Simulation summary

| Crystal | Symmetry | Functional | Volume [Å³/atom] |
|---|---|---|---|
| Cd4TeSeS2 | I-42m | r2SCAN+rVV10 | 28.1 |